Within RPBE//rev-vdW-DF2, the (111) surface of Rh2Si (Pnma) (outer planes as cut: Rh/Rh/Si/Si at depths of 0.0/0.2/0.3/0.5 Å, axes: 5.5 × 3.9 × 7.4 Å) (remark: not checked against measurements) is found to have a vacuum work function of 4.60 eV.
Within rev-vdW-DF2, Br overlayer of adatoms on Si-terminated NbSi₂(10-12) (slab cell with a surface area of 1.53 nm²) is found to have a surface work function at 0.7 adsorbates/nm² of 4.88 eV, a mean Bader charge per adsorbate at 0.7 per nm² of -0.58 e, a surface work function at 2.6 adsorbates/nm² of 4.68 eV, a mean Bader charge per adsorbate at 2.6 per nm² of -0.57 e, a surface work function at 3.9 adsorbates/nm² of 4.58 eV and a mean Bader charge per adsorbate at 3.9 per nm² of -0.57 e.
the asymmetric 48.9° grain boundary (1 -4 0)/(-10 -2 7) (Σ51) in fcc Rh was studied in r²SCAN, where its V_exc per unit area equals 0.34 Å and its minimum Rh-Rh internuclear distance equals 2.44 Å.
the gas-phase dissociative ionization e⁻ + Mg(OH)(OMe) → Mg(OH) + OCH3⁺ (rearranged) + 2 e⁻ was studied in PBE0-D3(BJ)//ωB97X-D3(BJ) (remark: not checked against measurements), where its thermochemical threshold at 0 K equals 11.12 eV.